Simulation summary

We ran LDA on LuLiCs₂Cl₆ (R3̄m) and found that its direction-averaged hole mass mh (harmonic mean) is 1.739 m₀.
We ran PBE+U on ZnCdS₂ (P3m1) (+1% biaxial strain in the (0001) plane) and found that its direction-averaged hole mass mh (harmonic mean) is 0.460 m₀.